Q: What does PBEsol ΔSCF on r2SCAN+rVV10 geometries give for an N atom (in C11H24N3Zr; bonded to 2 C and Zr; N-C 1.44 to 1.45 Å, N-Zr 2.02 Å) of reacted ZrCp(NMe2)3 (turned into C11H24N3Zr (with H from the slab, on O)) on hydroxylated (001) face of anatase-phase TiO2 bearing 4.7 terminal OH groups per square nanometer (areal coverage of 0.78 per square nanometer) (remark: its lab check passed, but had no case like this; the real surface's full reconstruction is left out; other products may be lower)?
A: The N 1s core ionization energy (relative to the vacuum level of the surface with no adsorbate, calibrated using one experimental peak) is 403.06 eV.

Task: estimate the r2SCAN meta-GGA result for polar orthorhombic (Pca21) ZrO2 with Al on 12.5% of the cation sites and compensating vacancies on 3.12% of the O sites ((111) film at +2% biaxial strain, one quasi-random Zr28Al4O62 cell, lowest unconstrained path found for polarization reversal in 32 formula units) (remark: not checked against measurements; the polar phase is strongly distorted).
Answer: ferroelectric switching barrier 70.3 meV per formula unit

Q: What does PBEsol ΔSCF on r2SCAN+rVV10 geometries give for a surface Al atom (bonded to 8 Al, and to C of the adsorbate; level with the adsorbate-free surface's top heavy atom; one of 2 alike) beside the adsorbed product of the step Co(C5H5)(CO)* → Co(C5H5)* + CO* (earlier: CoCp(CO)2 dissociates at its bond to CO) on bare Al(111) (coverage 0.91 per nm²) (remark: its lab check passed, but had no case like this; the product may have lower forms)?
A: The Al 2p3/2 core-level binding energy relative to E_F (calibrated against one experimental peak) is 72.58 eV and the aluminum 2p3/2 core-electron binding energy shift (ΔCEBE) from the same level in the substrate is -0.06 eV.

Task: estimate the r2SCAN+rVV10//rev-vdW-DF2 result for the AlCl3 adsorbate on the Al termination of Al3Ti(110) with an existing CH3CH(CH3)O adlayer (3.6 CH3CH(CH3)O nm⁻²) (supercell area of 1.4 nm²) (remark: the same calculation in rev-vdW-DF2 missed its lab check on clean surfaces; the layer rearranges into a higher form than its reference, and a lower one may exist; an adsorbed state may be short-lived).
Answer: adsorption energy, with more negative values meaning stronger binding -2.15 eV and shift in adsorption energy vs. the clean surface (positive if weaker) 0.00 eV

Q: What does a mean-field microkinetic model on rev-vdW-DF2 (worse than guessing on published processes) give for thermal ALD of CoSi2 on Si-terminated CoSi2(111) from CoCp(CO)2, then SiH4 (doses: 10 Pa for 2 s then 100 Pa for 10 s, with 5 s purges) (remark: this model missed its lab check; growth from the precursor alone may be false; the model has no sink for the precursor's carbon, so any that stays limits growth; no growth of CoSi2, with solid C favoured; that may be false, as this functional puts deposition too far uphill)?
A: The net number of Co atoms deposited per unit area per cycle at 100 °C is 0.00 atoms/nm², the net number of Si atoms deposited per unit area per cycle at 100 °C is 0.00 atoms/nm², the net number of Co atoms deposited per unit area per cycle at 400 °C is 0.025 atoms/nm² and the net number of Si atoms deposited per unit area per cycle at 400 °C is 0.050 atoms/nm².

Q: What does r2SCAN on r2SCAN+rVV10 geometries give for a surface O atom (bonded to Ga, and to Si of the adsorbate; 1.2 Å above the adsorbate-free surface's top heavy atom) beside reacted Si2Cl6 (split into Cl4Si2 (on O) and 2 × Cl (on Ga)) on clean (010) surface of β-Ga2O3 (areal coverage of 0.73 per square nanometer) (remark: the surface is metastable, as it has a lower form; other products may be lower)?
A: The ground-state q_Bader(O) is -1.45 e and the Bader charge of O with the core hole (hole charge included) is -0.84 e.

Task: estimate the rev-vdW-DF2//r2SCAN+rVV10 result for the reaction YCl3(CH3CN)* + 3 H* (on O) → Y vacancy holding 3 H + YCl3(CH3CN)(g) at a top Y atom (originally bonded to 5 O) on bare bixbyite-type Y2O3(111) (1.94 nm² supercell) (remark: not checked against measurements; a state may be metastable).
Answer: desorption energy (E_des) of the etch product 5.85 eV

Q: What does RPBE on rescaled PBEsol geometries give for a free-standing 0.79 nm thick (0001) film of Co (P63/mmc) (4 atomic layers, with 9.6 O atoms/nm² adsorbed in an ordered layer on the top face, 300 K, current along [11-20]) (remark: not checked against measurements)?
A: The ballistic electrical conductance per unit transverse length is 8.32 G₀/nm, the Sharvin conductance per unit cross section G_Sh/A is 0.794 ×10¹⁵ S/m², the ballistic conductance per unit area normalised by its bulk value is 0.745, the conductivity relative to bulk at the same constant relaxation time is 0.519 and the ratio of majority-spin to total ballistic conductance is 33 %.

Task: estimate the HSE06 on r2SCAN geometries result for an H on metal at an O vacancy holding two H (charge 0) in amorphous Ga-Zn oxide (Ga:Zn = 1:5) (remark: such values missed their lab check, which had only other elements; a learned potential made the glass; most sites include a lasting rearrangement of the glass).
Answer: mean abs(C_Q) for ²H over 16 sites 0.063 MHz, ²H C_Q magnitude (min. of 16 sites) 0.042 MHz, largest ²H NMR quadrupolar coupling magnitude C_Q in a set of 16 sites 0.093 MHz, 1σ width of the distribution of ²H quadrupolar coupling (C_Q) magnitudes over 16 sites 0.016 MHz, magnitude of the ²H quadrupole coupling constant C_Q (e²qQ/h), mean of 6 sites bonded to 1 Ga and 1 Zn 0.069 MHz and average absolute quadrupolar coupling constant C_Q of H-2, 6 sites bonded to 2 Zn 0.065 MHz

Task: estimate the r2SCAN+rVV10 result for Be-doped Pbcn HfO2 (3.12 cat.% Be) with compensating O vacancies on 1.56% of O sites (in-plane lattice fixed to the polar phase's (001) plane at -2% biaxial strain, most stable orientation of this phase, one Hf31BeO63 special quasirandom structure).
Answer: cell volume normalized per cation site 36.01 Å³ and σ_∥ (mean in-plane stress, tensile positive) -2.0 GPa

Q: What does r2SCAN-D4//ωB97X-D3(BJ) give for the formation of RuH(OH)Cl2(CO)2 from RuCl2(CO)2 and H2O by gas-phase oxidative addition (remark: the same calculation in ωB97M-V missed its lab check on activation energies)?
A: The activation enthalpy ΔH‡ at 298 K for the singlet pathway from isolated reactants is 106.6 kJ/mol.

Q: What does r2SCAN molecular dynamics give for the recoil ejection of Ti from the surface of (100)-oriented TiN with 22.4 × 10¹⁴ oxygen atoms/cm² added to its bare surface (14.77 eV primary knock-on atom Ti, 2.15 Å deeper than the outermost atom, 5 Ti–O bonds to the slab, directed along the normal toward vacuum, 0.71 nm² cell, 0 K, one simulation)?
A: The Ti restoring force (t = 68 fs) is 1.65 eV/Å, the Ti restoring force (t = 87.58 fs) is 0.96 eV/Å, the Ti restoring force (t = 108.37 fs) is 0.43 eV/Å and the Ti restoring force (t = 130.83 fs) is 0.20 eV/Å.

Task: estimate the r2SCAN-D4//ωB97X-D3(BJ) result for the bimolecular gas-phase exchange PtF6 + BCl3 → PtClF5 + BCl2F (remark: not checked against measurements; strong spin-orbit coupling is left out).
Answer: enthalpy of the transition state at 298 K relative to the separated reactants for step 1 of 2 on the triplet pathway -32.6 kJ/mol

Q: What does RPBE on r2SCAN geometries give for Al_i migration in hexagonal TaN (tantalum mononitride) (P-62m, no. 189) (remark: not checked against measurements; may not be converged with the cell's size; a lower path may be missing)?
A: The formation energy of the highest transition state for Al migration, referenced to bulk Al is 9.61 eV.

Task: estimate the r2SCAN meta-GGA result for a chlorine-for-arsenic substitution in zincblende gallium(III) arsenide (overall spin moment 0 μB when the defect charge is +2, 1 μB when it is +1) (remark: one charge is never the lowest (negative U); one charge would lose its carrier to a band; such barriers missed their lab check, and real ones can be far lower).
Answer: classical barrier for electron capture at charge state +2 (configuration-coordinate diagram) 0.09 eV

Q: What does DD-PBE0 on HSE06 geometries give for an yttrium-for-germanium substitution in rutile germanium oxide (charge 0, spin 1/2, about Cs symmetry, nucleus: Ge with 6 O at 1.87 to 1.92 Å, 3.22 Å from the atom with the most spin) (remark: the isotropic part lacks core polarization)?
A: The isotropic ⁷³Ge hyperfine constant is 1.26 MHz and the uniaxial part (A∥ − A_iso)/2 of the Ge-73 hyperfine tensor is -0.06 MHz.

Task: estimate the r2SCAN meta-GGA result for the (100) surface of Cu3Sn (Pmmn) (D0a structure, axes b < c < a, 16.4 Å slab, relaxed in the 1×1 cell, cut between atomic planes 1.35 Å apart, with Cu and Sn outermost on one side and Cu on the other, on the side cut with Cu and Sn outermost, for the Cu atom 0.29 Å below the outermost atom).
Answer: vertical shift from the bulk lattice site (positive towards the vacuum) -0.19 Å, in-plane shift Δr_∥ from the bulk lattice site 0.22 Å, Bader effective charge Q -0.08 e and d_min(Cu-Sn) 2.567 Å

Task: estimate the r2SCAN-D4//ωB97X-D3(BJ) result for the prereactive complex in the gas-phase abstraction reaction of IrH(PF3)4 with CH3 forming Ir(PF3)4 and CH4 (spin-1/2 state) (remark: not checked against measurements; strong spin-orbit coupling is left out).
Answer: enthalpy relative to the separated reactants at 298 K -3.9 kJ/mol

Q: What does rev-vdW-DF2 on r2SCAN+rVV10 geometries give for the reaction Mg-O + NH3 → Mg-NH2 + H-O of one molecule with one Mg-O bond in MgSiO3 in the amorphous state (at a representative 1.96 Å Mg–O bond, with the attacked Mg coordinated by 4 O, and the leaving O by 1 Si and 3 Mg at 90°, 95° and 156° to that bond) (remark: not checked against measurements; a learned potential made the glass; other bonds change too; the search is unsure in glasses with a metal)?
A: The initial-state energy (molecule next to the bond) referenced to the free gas and the bare glass is 0.88 eV.

Task: estimate the HSE06 ΔSCF on r2SCAN+rVV10 geometries result for a surface O atom (bonded to 2 H and La; donating an H bond to O; 0.7 Å above the adsorbate-free surface's top heavy atom) beside reacted SiHCl3 (split into Cl2HSi (on O) and Cl (on La)) on hydroxylated hexagonal La2O3(0001), with 10.0 OH per nm² (coverage 0.83 per nm²) (remark: its lab check passed, but had no case like this; one of several forms of this termination; the surface is metastable, as it has a lower form; the substrate's O line converged slowly; other products may be lower; a little less sure, as it converged slowly).
Answer: oxygen 1s core-electron binding energy shift (ΔCEBE) from the same level in the substrate 4.12 eV

Q: What does RPBE+D4 give for H at the Cu(111)/h-BN interface (coherent, 2 BN layers) (area per solute 0.66 nm², supercell with 1:1 surface cells, rotation angle 0°, in-plane strains in BN of 0.7% and 0.7%) (remark: the same calculation in r2SCAN missed its lab check; an idealized interface, with no sites tried inside the BN; includes a transfer of charge that parted faces wouldn't have)?
A: The Δ(2γ_int) per solute atom in the Rice-Wang model, solute on the BN fracture surface (negative = embrittling) is 2.10 eV.

Q: What does a mean-field microkinetic model on rev-vdW-DF2 (worse than guessing on published processes) give for three-step thermal ALD of Ti5Si3 with Ti(C6H6)2, SiH4 and H2 pulses, in that order, on Ti5Si3(0001) with mixed Si–Ti termination (doses: 10 Pa for 2 s then 100 Pa for 10 s then 100 Pa for 10 s, with 5 s purges) (remark: this model missed its lab check; growth from the precursor alone may be false; the model has no sink for the precursor's carbon, so any that stays limits growth; no growth of Ti5Si3, with solid TiH2 favoured; that may be false, as this functional puts deposition too far uphill; the lack of growth may be false, as a ligand can't leave in the model)?
A: The net number of Si atoms deposited per unit area per cycle at 100 °C is 0.00 atoms/nm² and the net number of Ti atoms deposited per unit area per cycle at 100 °C is 0.00 atoms/nm².

Task: estimate the DD-r2SCAN + one-dimensional multiphonon theory with HSE06 coupling result for a nitrogen-for-oxygen substitution complexed with the hydrogen interstitial in bixbyite indium sesquioxide (Ia-3, no. 206) (spin magnetic moments of 1 and 0 μB in charge states +1 and 0, respectively, metastable in charge state 0) (remark: one charge is never the lowest (negative U); other routes probably dominate; such values missed their lab check badly, and real capture can be far faster).
Answer: electron-capture cross section of the +1 charge state at 300 K, direct multiphonon process 6.3e-17 cm²

Task: estimate the PBEsol ΔSCF on r2SCAN+rVV10 geometries result for an O atom (bonded to C, and to 2 W of the surface) of intact adsorbed CF3COOH on clean W(110) (areal coverage of 0.88 per square nanometer) (remark: its lab check passed, but had no case like this).
Answer: O 1s core-level binding energy relative to E_F (calibrated against one experimental peak) 531.93 eV